First-principles data

HSE06 hybrid DFT predicts that polar orthorhombic (Pca21) ZrO2 with Y on 6.25% of the cation sites, Ce on 3.12% of the cation sites and compensating vacancies on 1.56% of the O sites (stress-free, one quasi-random Zr29Y2CeO63 cell) (remark: not checked against measurements) has a Hill bulk modulus of 202 GPa and a Hill shear modulus of 97 GPa.
GGA-PBEsol predicts that Gd–Si co-doped polar o-phase HfO2 (Pca2_1) with Gd on 6.25% and Si on 3.12% of cation sites, compensated by vacancies on 1.56% of O sites (stress-free, one quasi-random Hf29Gd2SiO63 cell) (remark: not checked against measurements) has a Hill bulk modulus of 200 GPa and a Hill shear modulus of 93 GPa.
GGA-PBEsol predicts that polar orthorhombic (Pca21) ZrO2 with Sc on 6.25% of the cation sites, compensating vacancies on 1.56% of the O sites and uncompensated vacancies on 1.56% of the O sites (stress-free, one quasi-random Zr30Sc2O62 cell) (remark: not checked against measurements) has a Hill bulk modulus of 202 GPa and a Hill shear modulus of 95 GPa.
DFT-LDA predicts that polar orthorhombic (Pca21) ZrO2 with Zn on 3.12% of the cation sites and compensating vacancies on 1.56% of the O sites (stress-free, one quasi-random Zr31ZnO63 cell) (remark: not checked against measurements) has a Hill bulk modulus of 214 GPa and a Hill shear modulus of 101 GPa.
GGA-PBEsol predicts that polar orthorhombic (Pca21) Hf0.5Zr0.5O2 with Sc on 3.12% of the cation sites and P on 3.12% of the cation sites (stress-free, one quasi-random Hf15Zr15ScPO64 cell) (remark: not checked against measurements) has a Hill bulk modulus of 198 GPa and a Hill shear modulus of 97 GPa.
r2SCAN+rVV10 predicts that monoclinic (P21/c) Hf0.5Zr0.5O2 with Te on 6.25% of the cation sites (stress-free, one quasi-random Hf15Zr15Te2O64 cell) (remark: not checked against measurements) has a Hill bulk modulus of 193 GPa and a Hill shear modulus of 93 GPa.
r2SCAN+rVV10 gives polar orthorhombic (Pca21) Hf0.5Zr0.5O2 with Ba on 6.25% of the cation sites and Ta on 12.5% of the cation sites (stress-free, one quasi-random Hf13Zr13Ta4Ba2O64 cell) (remark: not checked against measurements) a Hill bulk modulus of 188 GPa and a Hill shear modulus of 98 GPa.
r2SCAN meta-GGA predicts that polar o-HfO2 with 6.25% of the cations replaced by Ce (stress-free, one quasi-random Hf30Ce2O64 cell) (remark: not checked against measurements) has a Hill bulk modulus of 217 GPa and a Hill shear modulus of 112 GPa.